Calculated properties

gas-phase reaction Ru(C6H6)(tmm) → Ru(C6H6) + tmm, tmm: trimethylenemethane by RPBE//PBE0-D3(BJ) (remark: not checked against measurements; a species has a lower, rearranged form) -> ΔH_298K of reaction 433.0 kJ/mol
O interstitial in amorphous In-Ga-Zn-O (In:Ga:Zn = 2:1:1), at a site where it rests at charge 0 as a peroxide ion, with O bonded to In at 2.25 Å, In at 2.38 Å, In at 2.43 Å, and O bonded to In at 2.27 Å, Ga at 2.34 Å, In at 2.47 Å by HISS (remark: a learned potential made the glass; not checked against measurements, and a related check on crystals missed; a single hole may be bound too weakly; one site in one model; includes a lasting rearrangement of the glass) -> effective correlation energy U -0.46 eV
ScAl7N8 in Cm, Si on N's site, an ordered alloy, on the 2a site with 4 Al neighbours at a mean 1.94 Å by hybrid DFT (HSE06) (remark: not checked against measurements) -> highest stable defect charge state 5 e, minimum stable charge q_min -1 e
the gas-phase dissociation SiH2(iBu)⁻ → SiH(iBu)⁻ + H by ωB97M-V//ωB97X-D3(BJ) (remark: not checked against measurements) -> energy of dissociation at 0 K 3.35 eV